near-interfacial H_i defect in an a-La2O3/a-HfO2 stack, 2.6 Å into the amorphous HfO2 from interface 1, bonded to 1 O at charge +1, bonded to 1 Hf + 2 La at charge -1 by HSE (remark: one site in one model; the H stays a proton, with its electrons on the stack's own atoms; a charge may be bound only by the small cell; this method missed its lab check) → isotropic Hf-177 hyperfine coupling of the atom with the most spin (charge state 0) 29.1 MHz